DFT results

formula, method, remark, result
"glassy LaSiAlYOxNy (La:Si:Al:Y = 57:31:6:6, O:N = 71:29)", r²SCAN+rVV10, a learned potential made the glass, density 5.284 g/cm³; Young's modulus 88.504 GPa; mean coordination of the cations 5.663; mean bond length 2.295 Å; formation energy -2.910 eV/atom
"glassy SiBOxNy (Si:B = 87:13, O:N = 72:28)", r²SCAN+rVV10, a learned potential made the glass, density 2.400 g/cm³; Young's modulus 98.170 GPa; mean coordination of the cations 3.858; mean bond length 1.639 Å; formation energy -2.281 eV/atom
amorphous Ge24As21Ga16Se39, r²SCAN+rVV10, a learned potential made the glass, density 4.816 g/cm³; Young's modulus 36.305 GPa; mean coordination 3.187; mean bond length 2.469 Å; formation energy -0.220 eV/atom
glassy Ge₀.₂₅Sb₀.₁₆Se₀.₅₉, r²SCAN+rVV10, a learned potential made the glass, density 4.74 g/cm³
glassy Ge₀.₂₇Sb₀.₃₇Te₀.₃₆, r²SCAN+rVV10, a learned potential made the glass, density 5.80 g/cm³
amorphous Co79Hf14W7, r2SCAN, a learned potential made the glass, density 11.141 g/cm³; mean coordination 12.52; mean bond length 2.621 Å; formation energy 0.032 eV/atom
glassy Ge₀.₁₂Te₀.₃₈Se₀.₅, r²SCAN+rVV10, a learned potential made the glass, density 4.88 g/cm³
glassy Ag₀.₁₃P₀.₀₉Te₀.₇₃Se₀.₀₅, r²SCAN+rVV10, a learned potential made the glass, density 5.991 g/cm³; Young's modulus 24.532 GPa; mean coordination 3.070; mean bond length 2.791 Å; formation energy 0.106 eV/atom
"glassy SiYOxNy (Si:Y = 72:28, O:N = 48:52)", r²SCAN+rVV10, a learned potential made the glass, density 3.64 g/cm³
glassy Ag₀.₁₇Ge₀.₄₇Te₀.₃₁Se₀.₀₅, r²SCAN+rVV10, a learned potential made the glass, density 6.07 g/cm³
"glassy SiBOxNy (Si:B = 91:9, O:N = 64:36)", r²SCAN+rVV10, a learned potential made the glass, density 2.457 g/cm³; Young's modulus 108.504 GPa; mean coordination of the cations 3.867; mean bond length 1.656 Å; formation energy -2.129 eV/atom
amorphous Hf58Al37Y5 oxide, r²SCAN+rVV10, a learned potential made the glass, density 7.403 g/cm³; Young's modulus 152.127 GPa; mean coordination of the cations 5.757; mean bond length 2.030 Å; formation energy -3.563 eV/atom